1. Ta$_4$N$_5$ in I4/m, migration of the hydrogen interstitial: PBEsol on rescaled r2SCAN geometries (remark: not checked against measurements) activation barrier for 3D migration neglecting zero-point vibrational energy 2.03 eV, migration energy E$_m$ for three-dimensional diffusion including r2SCAN ZPE 1.95 eV
2. β-Si$_3$N$_4$(0001) surface with 6.0 NH$_2$/nm² and 6.0 NH/nm², reaction N-Si(SiCl3)Cl2* + NH2 → N-Si(SiCl3)Cl(NH2)* + Cl (ligand's substitution by a radical; following N-H* + Si2Cl6 → N-Si(SiCl3)Cl2* + HCl; the grafted Si is bonded to one NH of the surface; SiCl3 = trichlorosilyl), 1.50 nm² cell: HSE06-D3(BJ)//r2SCAN+rVV10 post-reaction slab LUMO (vs. vacuum, any volatile product removed) -1.16 eV
3. a-InGaZnO (In:Ga:Zn = 5:1:6), O atom (bonded to 1 In, 1 Ga and 1 Zn; 2.83 Å from the defect) at an O vacancy holding two H (charge +2; as one H on metal and a hydroxyl; the missing O was bonded to 4 Zn; nearest metals Zn at 1.9 Å, Zn at 1.9 Å, Zn at 2.0 Å, Zn at 2.0 Å and Ga at 3.6 Å): DFT (r2SCAN) (remark: such values missed their lab check; a learned potential made the glass) ¹⁷O quadrupole coupling constant (C_Q) 4.81 MHz, asymmetry parameter of the nuclear quadrupole interaction 0.30
4. lithium interstitial in amorphous W$_4$N, relaxed from the largest voids, mean over sites: RPBE on r2SCAN geometries (remark: not checked against measurements; a learned potential made the glass) heat of solution relative to bulk Li 0.25 eV
5. As$_2$Se$_3$ in C2/m, tellurium incorporated on the selenium sublattice ($\mathrm{Te_{Se}}$), on the 4i site with 3 As neighbours at a mean 2.62 Å: r2SCAN+rVV10 net atomic charge of Te from Bader analysis, defect charge state 0 -0.01 e
6. m-HfO$_2$, tantalum-strontium pair ($\mathrm{Ta_{Hf}}$–$\mathrm{Sr_{Hf}}$), charge -2, spin 1/2, about C1 symmetry, nucleus: Ta with 7 O at 1.94 to 2.29 Å, part of the defect and with the most spin: PBEsol on HSE06 geometries (remark: transition-metal guests' couplings missed their lab check; much of the isotropic part may be the PAW potential's error; the PAW potential made test molecules' isotropic parts too large; the orbital term is left out, and may be large; the isotropic part lacks core polarization) isotropic hyperfine interaction parameter for tantalum-181 -262 MHz
7. a-Ga$_2$O$_3$, O atom (bonded to 4 Ga; to 3 Ga without the defect; 2.73 Å from the defect) at an O vacancy (charge 0; the missing O was bonded to 3 Ga; nearest metals Ga at 2.1 Å, Ga at 2.1 Å, Ga at 2.3 Å, Ga at 3.0 Å and Ga at 3.2 Å): HSE06 on r2SCAN geometries (remark: such values missed their lab check; a learned potential made the glass) ¹⁷O quadrupole coupling constant (C_Q) -2.84 MHz
8. the reaction TiBr4* → TiBr3* + Br* on Si-terminated C54-TiSi2(111) precovered with 3.7 N(CH3)2 per nm², 1.36 nm² cell: harmonic transition-state theory on RPBE//rev-vdW-DF2 (remark: an adsorbed state may be short-lived; the surface itself rearranges; the layer rearranges into a higher form than its reference, and a lower one may exist; the barrier may be far too high, as the top wasn't joined to the reactant; no saddle, as the path falls straight to the products; may be too fast, as any rise to the separated fragments isn't counted) log10 of the forward rate constant in s⁻¹ at 200 °C -17.6, log10 of the forward rate constant in s⁻¹ at 300 °C -12.5, log10 of the forward rate constant in s⁻¹ at 400 °C -8.9
9. a-InGaO (In:Ga = 1:2), Ga atom (bonded to 4 O at 1.83 to 1.87 Å) (the lower in coupling of 2 such), defect-free, quenched sample 7: HSE06 on r2SCAN geometries (remark: such values missed their lab check; a learned potential made the glass) ⁷¹Ga quadrupolar coupling constant C_Q 11.0 MHz
10. Ta_Hf point defect close to the interface of amorphous HfO$_2$ on amorphous SiO$_2$, 0.1 Å into the amorphous HfO2 from interface 2, at a site bonded to 7 O: TASK (remark: one site in one model; a metastable level in HSE06; includes a wider rearrangement of the stack; the same calculation in HSE06 missed its lab check) E$_t$ − E$_v$ (+1/0), a-HfO$_2$ 3.87 eV, E$_t$ − E$_v$ (0/-1), a-HfO$_2$ 3.81 eV
11. the aqueous equilibrium [Hf(OH)4(H2O)2] + C4H6O4 ⇌ [Hf(C4H4O4)(OH)2(H2O)2] + 2 H2O, ligand, in any protonation state: succinate: DLPNO-CCSD(T)/CBS//B3LYP-D4 plus ωB97M-V/SMD solvation with no outer waters (remark: not checked against measurements, and ωB97M-V/SMD's mean absolute error on binding constants is 9.3 log units) log10 equilibrium constant (25 °C) 7.9
12. pristine (110) surface of rutile SnO$_2$, ordered monolayer of the sulfonic acid C4H10O3S (R-SO3H → RSO3* + H*, R = butyl, H* on a surface anion): BEEF-vdW on rev-vdW-DF2 geometries (remark: not checked against measurements; sensitive to the slab's thickness; a small difference, which magnifies errors; at one density or more, not every molecule is bonded to the surface) differential reaction energy per molecule from 3.11 to 4.66 molecules/nm² (negative = favorable) -0.7 eV
13. a-InGaZnO$_4$ (cooling rate 3 K/ps), O atom (bonded to 3 In and 1 Ga; 3.32 Å from the defect) at interstitial H (charge +1; as a hydroxyl; nearest metals Zn at 2.3 Å, Zn at 2.4 Å, Zn at 2.5 Å, Ga at 2.6 Å and In at 2.9 Å): HSE06 on r2SCAN geometries (remark: such values missed their lab check; a learned potential made the glass; includes a lasting rearrangement of the glass) ¹⁷O quadrupole coupling constant (C_Q) -2.77 MHz
14. missing O atom with H added, near the boundary of amorphous Al$_2$O$_3$ on amorphous In$_3$GaZn$_2$O$_8$, 1.3 Å into the amorphous Al2O3 from interface 1: HISS (remark: one site in one model; the defect moves or rebonds away from this site; a lower state of another sort isn't counted; a lower structure may be missing; the passivant doesn't stay bonded at the defect; includes a wider rearrangement of the stack; not checked against measurements) energy required to remove the H atom to a free atom, with the Fermi level at the VBM of amorphous In$_3$GaZn$_2$O$_8$ 6.06 eV, binding energy of H relative to a free H atom (positive if bound), Fermi level at midgap of amorphous In$_3$GaZn$_2$O$_8$ 4.47 eV, energy released on binding a free H atom, with the Fermi level at the conduction-band minimum of amorphous In$_3$GaZn$_2$O$_8$ 2.87 eV
15. hexagonal wurtzite AlN with 8.33% anion-site As doping, stress-free, Al48N44As4 cell, uniform polarization reversal through the layered hexagonal structure: DFT (PBEsol) (remark: the same calculation in r2SCAN+rVV10 missed its lab check; real films switch at far lower fields) intrinsic coercive field from the maximum slope of the switching path, forward 58.3 MV/cm, intrinsic coercive field for backward switching, from the steepest slope of the energy path 58.8 MV/cm
16. layered hexagonal (held flat) AlN with Mg on 25% of the cation sites and Hf on 25% of the cation sites, with the dopants confined to every second basal plane, stress-free, Al24Mg12Hf12N48 cell: r2SCAN+rVV10 CN_eff(Mg) 4.7, mean bond length around Mg 2.057 angstrom, CN_eff(Al) 4.3, mean bond length around Al 2.023 angstrom, CN_eff(Hf) 4.7, mean bond length around Hf 2.061 angstrom
17. H-terminated Si(100)-(2×1) (one H per dimer atom), band of the bend of SiH bonded to three Si (10 modes per cell) at the reacting site before the step Si-H* + Ir(acac)3 → Si-Ir(acac)2* + Hacac, 1.2 nm² cell: DFT (PBEsol) (remark: not checked against measurements) IR band intensity per simulation cell (electric field along the surface normal) 0.7 km/mol
18. Ni$_2$Si in Pnma, vacancy-assisted rhenium migration, on Ni's site, paired with a vacancy of Ni, axes b < a < c, rich limits set by the pure elements or spontaneous vacancies, ignoring other compounds: RPBE on r2SCAN geometries (remark: the same calculation in r2SCAN missed its lab check; diffusion in real samples may be far faster) activation energy for diffusion including vacancy formation in the nickel-rich limit 2.69 eV, activation energy for diffusion including vacancy formation in the silicon-rich limit 1.92 eV
19. γ-InSe, interstitial nickel atom ($\mathrm{Ni_{i}}$), in the growth that favours it most, with chemical potentials relative to the elements of 0 eV for Ni: r2SCAN+rVV10 with HSE06 band edges (remark: a lower state may be missing; not checked against measurements) formation energy (charge +2, Fermi level at VBM) 1.23 eV, formation energy (charge +1, Fermi level at VBM) 0.81 eV, formation energy (charge 0, Fermi level at VBM) 1.15 eV, formation energy (charge -1, Fermi level at VBM) 3.07 eV, defect formation enthalpy with the Fermi energy at midgap 1.15 eV
20. cubic InP in F-43m, silicon-oxygen pair ($\mathrm{Si_{In}}$–$\mathrm{O_{P}}$), charge +2, Cs symmetry, local vibrational mode: the 6th highest of 7 found about its light atoms, in a phonon gap: DFT (r2SCAN) (remark: its lab check passed, but had no case like this; the defect has a further local mode, which wasn't calculated) change in harmonic vibrational frequency upon ¹⁸O labeling of the ¹⁶O atom of the defect -3.6 1/cm, change in harmonic wavenumber when the defect's silicon-28 atom is replaced by silicon-30 -0.8 1/cm
21. a free-standing (110) film of 6 cation layers cut from rutile (P42/mnm) TiO2, 2×1 cell, bare, doped with 2 In for Ti and 1 O vacancy per 38 Å² cell, dopants in the outermost cation layer: r2SCAN+rVV10 (remark: this method missed its lab check) In segregation energy from the middle of the slab, negative values favourable -0.515 eV per In
22. wurtzite AlN in P63mc, C on N's site next to a vacancy of Al, net spin 0 μB at charge 0 and 1 μB at charge -1, in a metastable form at charge -1: hybrid DFT (HSE06) (remark: it has rearranged away from the named sites; one charge is never the lowest (negative U); the same atoms are lower as another defect; such barriers missed their lab check, and real ones can be far lower) classical electron capture barrier at charge 0 from the configuration coordinate diagram 0.13 eV, Marcus barrier for electron capture in charge state 0 0.10 eV
23. bare Mo(110), band of the antisymmetric C-H stretch of CH2 bonded to C and three Mo (one mode per cell) at the reacting site before the step Et* + H* → C2H6 (earlier: C2H6 dissociates at a bond to H), 1.1 nm² cell: rev-vdW-DF2 (remark: such values missed their lab check in r2SCAN+rVV10) band position (harmonic approximation) 2600 1/cm
24. gas-phase dissociative ionization e⁻ + GaMe3(thf) → GaMe3⁺ + THF + 2 e⁻, thf: tetrahydrofuran: PBE0-D3(BJ)//ωB97X-D3(BJ) (remark: not checked against measurements) 0 K thermochemical threshold energy 9.01 eV
25. O interstitial near the amorphous HfO$_2$/amorphous In$_3$GaZn$_2$O$_8$ interface, 4.3 Å into the amorphous In3GaZn2O8 from interface 2, bonded to 1 In + 2 O at charge +2, bonded to 3 In + 1 Zn at charge -2: hybrid DFT (HSE06) (remark: one site in one model; the glass itself may hold the carrier; not converged with the cell's size; its depth differs with its charge; this method missed its lab check; includes rebonding) configuration-coordinate difference ΔQ between the +2 and 0 charge states 20.6 amu^½ Å
26. gaseous SiF3(iPr-amd)⁺, doublet, cation of: (N,N'-diisopropylacetamidinato)trifluorosilane: ωB97X-D3(BJ) zero point energy (ZPE) 6.964 eV
27. TiB$_2$ in P6/mmm, Ta solute, rich limits set by the pure elements or spontaneous vacancies, ignoring other compounds: RPBE on r2SCAN geometries (remark: the same calculation in r2SCAN missed its lab check; may not be converged with the cell's size; this route is in doubt) equilibrium activation energy Q for diffusion via Ti vacancies in the Ti-rich limit, measured from its lowest-energy site 11.99 eV, equilibrium activation energy for diffusion by the Ti vacancy mechanism, relative to its most stable site (B-rich limit) 8.88 eV
28. a-InGaZnO (In:Ga:Zn = 1:2:1), O atom (bonded to 2 In and 1 Zn; 3.02 Å from the defect) at an O vacancy holding one H (charge +1; as H on metal; the missing O was bonded to 1 In and 2 Ga; nearest metals Ga at 1.9 Å, In at 2.1 Å, Ga at 2.4 Å, Zn at 2.8 Å and In at 3.6 Å): DFT (r2SCAN) (remark: not checked against measurements; a learned potential made the glass; without the cell's charged background, about 0.2 eV higher per unit of positive charge; with the core hole its sign may differ) initial-state O 1s binding energy relative to the average for oxygen in the defect-free film -0.33 eV, initial-state O 1s core-level binding energy shift relative to the same atom in the defect-free structure 0.10 eV
29. surface reaction N$_2$H$_4$* → NH$_2$NH* + H* over Ir(111) in the presence of 1.9 adsorbed acac groups per nm², 1.61 nm² cell, acac: acetylacetonate: harmonic transition-state theory on optB88-vdW//rev-vdW-DF2 (remark: the same calculation in rev-vdW-DF2 missed its lab check on clean surfaces' barriers; any barrier to entering the layer is left out) common logarithm of the reaction probability per surface collision from the gas phase at 300 °C, layer blocking not included 0.0
30. polar orthorhombic (Pca21) HfO$_2$ with Nd on 6.25% of the cation sites and compensating vacancies on 1.56% of the O sites, clamped to the polar phase's (001) plane at 0% biaxial strain, in its own lowest orientation, one quasi-random Hf30Nd2O63 cell: DFT (PBEsol) (remark: not checked against measurements; 4f levels left out) calculated band-gap energy (counting any defect levels) 3.41 eV
31. hydroxylated (0001) surface of wurtzite ZnO with 5.6 bridging OH groups per nm², surface Zn atom (bonded to 3 O, and to O of the adsorbate; 1.2 Å below the adsorbate-free surface's top heavy atom) beside the adsorbed product of the step O-H* + Ti(OiPr)4 → O-Ti(OiPr)3* + iPrOH, coverage 0.92 per nm²: HSE06 ΔSCF on r2SCAN+rVV10 geometries (remark: its lab check passed, but had no case like this; the slab has an unscreened polarization field; the slab's own field lowers the top's lines by roughly 0.2 eV against the substrate's; its calibration, in a metal, may not carry over; the product may have lower forms) E$_B$(Zn 2p3/2) (adsorbate-free surface E$_{vac}$ = 0, calibrated to one experimental line) 1024.37 eV
32. GaP in F-43m, recoiling Ga atom, bonded to 4 P, 144-atom cell at 0 K, kicked along [0.27 -0.77 1], 48° from pointing at a bonded neighbour, on a line that passes 0.9 Å from the Ga atom 3.8 Å ahead: r2SCAN molecular dynamics (remark: not checked against measurements) stored defect energy after relaxation (13.1 eV PKA) 6.42 eV, stored defect energy after relaxation (14.3 eV PKA) 6.42 eV